Computed values

HfSiTe in #129, +3% strain along the [110] axis, no transverse cell relaxation / PBE+D3(BJ) / avg. NN distance r$_{NN}$: 2.746 angstrom / shortest Te nearest-neighbour distance: 2.886 angstrom / maximum first-shell bond length around tellurium: 2.955 angstrom
Mo$_2$S$_3$Se in #156, +1% strain along the [1$\bar{1}$00] axis, no transverse cell relaxation / PBE+D3(BJ) / E$_{strained}$ − E$_{unstrained}$: 1.064 meV per atom / uniaxial stress (tension positive): 2.132 GPa
InAl$_5$P$_6$ in #156, fixed InAl$_5$As$_6$ cell / PBE0 / calculated smallest valence-to-conduction band gap at the same k-point: 3.022 eV
Hf$_3$Nb$_3$C$_4$ in #156, under 16 GPa / GGA-PBEsol / volume: 13 Å^3/atom
MgTi$_2$S$_2$Se$_2$ in #12 / revPBE (remark: doubtful: it includes the strain energy of another functional's geometry) / heat of formation: -1.2 eV atom⁻¹
ZrTiO$_4$ in #47, +1% axial strain in the [001] direction / PET-MAD-S 1.6 (machine-learned potential) / E$_{strained}$ − E$_{unstrained}$: 1.348 meV per atom / uniaxial stress (tension positive): 3.694 GPa
WMoSe$_4$ in #59, -1% axial strain in the [010] direction / PBE+D3(BJ) / softest optical mode frequency at q = 0 (negative if unstable): 29.99 cm⁻¹
NbP in I41md, +1.6% uniaxial strain along [110] / r²SCAN / E$_{strained}$ − E$_{unstrained}$: 4.632 meV per atom / uniaxial stress (tension positive): 5.701 GPa